DFT results

Q: What does r2SCAN meta-GGA give for Y7InO12 (space group Pm, no. 6)?
A: The avg. 1NN shell distance (Y site) is 2.376 Å.